Calculated properties

crystal & case & method & remark & tilt of the tails from the surface normal [degrees] \\
\hline
pristine (111) facet of Rh & ordered monolayer of the sulfonic acid C8H18O3S (R-SO3H → RSO3* + ½ H2, R = octyl), 3.22 molecules per nm², 1 per cell & rev-vdW-DF2 & this kind of calculation missed its lab check; such tilts were far too large & 52 \\
bare tetragonal SrTiO3(001), TiO2-ended & ordered monolayer of the thiol C6H6S (R-SH → RS* + H*, R = phenyl, H* on a surface anion), 3.3 molecules per nm², 1 per cell & rev-vdW-DF2 & this kind of calculation missed its lab check; such tilts were far too large & 73 \\
pristine (110) facet of Mo & ordered monolayer of C6H6O (R-OH → RO* + ½ H2, R = phenyl), 3.58 molecules per nm², 1 per cell & rev-vdW-DF2 & this kind of calculation missed its lab check; such tilts were far too large; a ring has leant over, and binds through its carbons & 68 \\
Si(111), with one OH on each top Si atom & ordered monolayer of the aminosilane C8H21NSi (O-H* + R-SiMe2(NMe2) → O-SiMe2R* + HNMe2, R = butyl), 2.61 molecules per nm², 1 per cell & rev-vdW-DF2 & this kind of calculation missed its lab check; such tilts were far too large & 30 \\
pristine (0001) facet of Ti & ordered monolayer of the carboxylic acid C13H26O2 (R-COOH → RCOO* + ½ H2, R = dodecyl), 4.49 molecules per nm², 1 per cell & rev-vdW-DF2 & this kind of calculation missed its lab check; r2SCAN+rVV10's magnetism here may be an artefact; such tilts were far too large; a carboxylate has bent over, and binds through its carbon too; without spin, though the layer may be magnetic & 40 \\
pristine (0001) facet of Co & ordered monolayer of the carboxylic acid C12H25NO2 (R-COOH → RCOO* + ½ H2, R = 11-aminoundecyl), 4.76 molecules per nm², 1 per cell & rev-vdW-DF2 & this kind of calculation missed its lab check; such tilts were far too large & 34 \\